Simulation summary

Calculations on trigonal Ge3Si2Sn (11-20) (space group P3m1, trigonal) (6.0 Å film, hydrogen-capped) with WC yield an electron affinity of 3.1 eV. With DFT-PBEsol, we obtain for the (11-20) surface of alpha-GeTe (space group R3m) (4.2 Å film) an electron affinity of 4.1 eV. Measurements on GeTe (R3m) find an electron affinity of 4.2 eV (2e+20 carriers per cm³, from Al-Al2O3-GeTe junction, tunnelling). With DFT-PBE, we obtain for Ge substituting for Mn in a sheet of MnBi2Te4 (1 in 4) an electron affinity of 4.1 eV. With DFT (LDA), we obtain for an ultrathin sheet of rhombohedral In2SeTe (space group R3m, rhombohedral) (1 layer) (remark: doubtful) an electron affinity of 4.3 eV. Calculations on rhombohedral lithium niobate (11-20) (space group R3c, rhombohedral) (5.1 Å film) with DFT-r2SCAN yield an electron affinity of 2.9 eV. Experimentally, LiNbO3 (R3c) has an electron affinity of 1.5 eV. Calculations on an ultrathin sheet of Ga8S4Se3Te with WC (remark: doubtful) yield an electron affinity of 3.8 eV. Calculations on orthorhombic As2Na2Pd (100) (space group Cmcm, orthorhombic) (6.0 Å film) with DFT-PBE yield an electron affinity of 2.2 eV. Calculations on trigonal Al2GaP3 (11-20) (space group P3m1, trigonal) (5.8 Å film) with MS2 yield an electron affinity of 5.1 eV. Calculations on a sheet of BiSbSeTe2 (space group C2/m) (1 layer) with PBE+D3(BJ) yield an electron affinity of 4.3 eV. Calculations on rutile germania (110) (12.5 Å film) with DFT-PBEsol yield an electron affinity of 6.4 eV. Calculations on B1 lithium chloride (110) (3.6 Å film) with DFT-r2SCAN yield an electron affinity of 1.3 eV. With PBE+D3, we obtain for tetragonal Cl5K2Na3 (100) (space group I4/mmm, tetragonal) (6.3 Å film) an electron affinity of 1.8 eV.